Calculated properties

[PBEsol on HSE06 geometries] β-Ga2O3 (#12), technetium-for-gallium substitution, charge +2, spin 1, on the Ga site with 6 O at a mean 2.00 Å, about C1 symmetry, nucleus: Ga with 6 O at 1.91 to 2.18 Å, 3.17 Å from the atom with the most spin: ⁶⁹Ga quadrupole coupling constant = 12.1 MHz, spin-up minus spin-down electron count in the atom's Voronoi cell = 0.009 electrons
[r2SCAN+rVV10] SiOₓ glass (x = 1.75, simulated as Si40O70), reaction Si-Si + NH3 → Si-NH2 + H-Si of one molecule with one Si-Si bond, at one 2.37 Å bond picked for a low transition state, with the attacked Si bonded to 2 O and 2 Si, and the leaving Si to 3 O and 1 Si at angles of 103°, 112° and 117° to the bond, before the molecule comes (remark: the glass is a bond-switching model): Bader charge on the attacked Si atom = 1.88 e, net Bader charge on the departing Si = 2.36 e
[rev-vdW-DF2] adlayer of PtCp on Pt(111), A = 1.69 nm² (remark: not checked against measurements): average formation energy per adsorbate with respect to solid Pt, CH4 gas and H2 gas, 0.6 adsorbates/nm² = 5.01 eV, average formation energy per adsorbate with respect to solid Pt, CH4 gas and H2 gas, 1.2 adsorbates/nm² = 5.13 eV, average formation energy per adsorbate with respect to solid Pt, CH4 gas and H2 gas, 2.4 adsorbates/nm² = 5.17 eV, average formation energy per adsorbate with respect to solid Pt, CH4 gas and H2 gas, 3.5 adsorbates/nm² = 5.38 eV, average formation energy per adsorbate with respect to solid Pt, CH4 gas and H2 gas, 4.1 adsorbates/nm² = 5.51 eV, average formation energy per adsorbate with respect to solid Pt, CH4 gas and H2 gas, 4.7 adsorbates/nm² = 5.65 eV
[LDA on r2SCAN+rVV10 geometries] a shorted capacitor of wurtzite Al0.67Sc0.33N (0001) between Mo(110) electrodes, 8 cation planes thick, ordered alloy with zigzag chains of the rarer cation, bcc Mo strained to fit the film, abrupt single-domain model, with 1/3 N removed for each outermost cation at its top interface, polarized toward the top interface (remark: not checked against measurements; includes any change in the interface's reconstruction): energy change from the stoichiometric interface (relative to N2 at 0 K, uncorrected) = 3.08 eV per N removed
[r2SCAN] wurtzite AlN, (Si_{Al}–Vac_{Al}) defect complex, spin magnetic moments of 3 and 2 μB in charge states +1 and 0, respectively (remark: the spin is unsure; this method missed its lab check): donor level (+1/0) above Ev = 0.77 eV, donor level (+1/0) below Ec = 4.14 eV
[PBEsol ΔSCF on HSE06+D3(BJ) geometries] monolayer WSe2 capped with amorphous HfO2, O atom (bonded to 4 Hf at 2.05 to 2.76 Å; 4.0 Å from the defect's centre; 3.9 Å into the amorphous HfO2 from the other interface) at interstitial H (charge -1; 6.6 Å into the amorphous HfO2 from the interface) in a stack (remark: atoms' shifts narrowly missed their lab check; one small model of the interface; includes a wider rearrangement of the stack): O 1s XPS peak shift toward higher binding energy from the average position inside the amorphous HfO2 before the defect is introduced = -0.52 eV, initial-state term of the O 1s XPS chemical shift, measured from the mean peak position within the amorphous HfO2 layer of the model without the defect = -0.51 eV, final-state contribution to the O 1s core-level shift relative to the mean line inside defect-free amorphous HfO2 = -0.01 eV
[r2SCAN+rVV10] saturated GaN(10-10) with one Ga–NH2 bond per topmost Ga and one N–H bond per topmost N, band of the bend of NH bonded to three Ga (2 modes per cell) at the reacting site after the step N-H* + HfCl4 → N-HfCl3* + HCl, simulation cell of 1.0 nm² (remark: the product may have lower forms): lower end of the band's harmonic frequency range = 973 cm^-1, harmonic frequency ω of the band's highest-frequency mode = 1006 cm^-1, harmonic vibrational frequency for an electric field normal to the surface = 989 cm^-1, harmonic wavenumber for an electric field parallel to the surface = 982 cm^-1
[HSE06//r2SCAN+rVV10] Ag/ML-WSe2 (single adatom) at 1.5% biaxial tension (remark: the same calculation in r2SCAN+rVV10 missed its lab check on barriers): lowest hopping diffusion barrier = 0.044 eV
[r2SCAN on HSE06 geometries] bixbyite In2O3 (Ia-3), Ti on In's site next to Zn on In's site, charge +1, spin 1/2, on the In site with 6 O at a mean 2.19 Å and the In site with 6 O at a mean 2.19 Å, about C1 symmetry, nucleus: O with 3 In at 2.16 to 2.26 Å, with the most spin (remark: a lower, rearranged state exists): CQ(¹⁷O) = -10.5 MHz, spin-up minus spin-down electron count in the atom's Voronoi cell = 0.706 electrons
[r2SCAN+rVV10] Pt_4/ML-MoSe2 (ML = monolayer), minimum-energy configuration found, non-reacted with the surface (remark: this method missed its lab check): energy gain per atom on clustering of isolated adatoms (positive if clustering is favourable) = 0.90 eV, ΔE for detaching one adatom to infinite separation on the surface = 1.93 eV, energy per atom relative to the bulk metal = 2.24 eV, average binding energy per atom of the supported cluster, free-atom reference (positive = bound) = 3.87 eV, energy to split into supported clusters of 2 and 2 atoms = 3.13 eV
[r2SCAN-D4/SMD//B3LYP-D4 with no outer waters] the aqueous conversion of [Ce(C2H4O7P2)(H2O)4]⁻ (roughly pentagonal bipyramidal, doublet, ligand bound by 3 phosphoryl O, protonated at alcohol O) to [Ce(C2H5O7P2)(OH)(H2O)4]⁻ (capped octahedral, doublet, ligand bound by 2 phosphoryl O, protonated at alcohol O and phosphoryl O), balanced by liquid water; ligand, in any protonation state: 1-hydroxyethane-1,1-diphosphonate (remark: not checked against measurements; Ce's f orbital was held fixed, which can move it by several kJ/mol): standard ΔG at 25 °C = 20.0 kJ/mol
[HISS] beta-Si3N4 (P63/m), (P_{Si}–O_{i}) defect complex, net magnetization 1 μB (q = -2), 0 μB (q = -3), metastable geometry for q = -2 (remark: it has rearranged away from the named sites; one charge is never the lowest (negative U); such values missed their lab check): relaxation energy in charge state -2, from the equilibrium geometry of charge state -3 = 1.27 eV, HR factor, q = -2, starting at the q = -3 geometry = 21, effective phonon energy at charge -2, -2/-3 configuration coordinate = 54 meV, relaxation energy in charge state -3, from the equilibrium geometry of charge state -2 = 1.51 eV, HR factor, q = -3, starting at the q = -2 geometry = 24, effective phonon energy at charge -3, -2/-3 configuration coordinate = 58 meV
[ωB97M-V//ωB97X-D3(BJ)] gaseous ScCp2H, name: bis(cyclopentadienyl)hydridoscandium: change in cation energy upon geometry optimization from the neutral structure (cation rearranges) = -1.70 eV
[PBEsol on HSE06 geometries] A-La2O3, (Al_{La}–O_{i}) defect complex, charge +1, spin 1/2, about C1 symmetry, nucleus: O with 4 La at 2.36 to 2.41 Å and 1 O at 2.71 Å, 2.71 Å from the atom with the most spin: isotropic hyperfine interaction with the oxygen-17 nucleus = -5.38 MHz, uniaxial hyperfine constant b of the oxygen-17 nucleus (A∥ = a + 2b) = -8.00 MHz, CQ(¹⁷O) = -0.60 MHz, spin-up minus spin-down electron count in the atom's Voronoi cell = 0.050 electrons
[HSE06] Pt adatom on free-standing monolayer GaS (remark: a hybrid suits the metal reservoir poorly; not checked against measurements): formation energy of the neutral defect relative to bulk fcc Pt = 1.88 eV
[RPBE on r2SCAN geometries] TaB2 (P6/mmm), interstitial sodium (Na_{i}) diffusion (remark: not checked against measurements): migration barrier within the (001) plane = 1.49 eV, migration energy for three-dimensional diffusion = 1.97 eV, highest saddle-point energy along the Na diffusion path relative to bulk Na = 12.92 eV, energy of the true interstitial relative to the lowest-energy configuration, in which it occupies a host site = 1.36 eV, direct interstitial hopping barrier (no intermediate substitutional configuration) = 0.13 eV
[DLPNO-CCSD(T)/CBS//B3LYP-D4 plus ωB97M-V/SMD solvation] the aqueous cleavage of the Si-Si bond of SiF3-SiH2OH (a cluster model of silicon) by HF2⁻, 3 further explicit waters, etchant at 1 mol/L, associative path (remark: this method missed its lab check): Gibbs free energy barrier at 25 °C (largest rise from the reactants or any preceding minimum) = 53.5 kJ/mol, log10 of the reaction rate per bond in 1/s from the Eyring equation at 25 °C with 1 M etchant = 3.4
[PBE0-D3(BJ)/SMD//B3LYP-D4] breaking of the Si-O bond in a cluster model of SiO2, Si(OH)2F-OSi(OH)3, on reaction with H3PO4 in the aqueous phase, 6 additional explicit water molecules, 1 M etchant, associative mechanism (remark: this method missed its lab check): relative free energy of the product complex (PC) at 25 °C, with the sum of the isolated reactants set to zero = 3.2 kJ/mol
[r2SCAN ΔSCF on r2SCAN+rVV10 geometries] bare C54-TiSi2(001), N atom (bonded to 2 C and Zr, and to Ti of the surface; one of 3 alike) of intact adsorbed Zr(NMe2)4, coverage 0.64 per nm² (remark: its lab check passed, but had no case like this; the thin slab distorts; the surface is metastable, as it has a lower form; a bond of the surface opens): binding energy of the N 1s photoemission line (zero at the Fermi level, calibrated using one measured line) = 398.75 eV
[ωB97M-V//ωB97X-D3(BJ)] homogeneous gas reaction in which SiHI2CH2CH3 and Zn(C2H5)2 swap ligands to yield SiI2(CH2CH3)2 and ZnH(C2H5) (remark: not checked against measurements): Δ‡H at 298 K (singlet PES, referenced to separated reactants) = 103.3 kJ/mol
[RPBE//rev-vdW-DF2] the reaction Al(CH3)2* → Al(CH3)* + CH3* on Al-terminated D023-ZrAl3(110): forward barrier Ea,fwd, referenced to the adsorbed reactant = 0.00 eV
[ωB97M-V/SMD//B3LYP-D4 with 12 explicit outer waters] dication [Pt(C2H8N2)2]²⁺ in water, square planar, singlet, ligand bound by 4 amine N; ligand, in any protonation state: ethylenediamine: total IAO charge on the outer water molecules = 0.20 e
[r2SCAN+rVV10] Ga monomer on Ni(111) (remark: this method missed its lab check on metal adatoms): E_ads (vs. isolated atom, negative = bound) = -3.690 eV
[r2SCAN+rVV10] N2H4 on hydroxylated wz-ZnO(0001) with 5.6 nm⁻² bridging OH, undissociated, 0.92 molecules/nm² (remark: the slab has an unscreened polarization field; a bond of the surface opens): closest bonding distance of adsorbate N to surface Zn = 2.13 Å, length of the shortest N-H···O H-bond, measured from the adsorbate H atom to the acceptor = 1.67 Å, largest change in N–H bond distance upon adsorption = 0.048 Å, largest adsorption-induced change in N-N bond length = 0.024 Å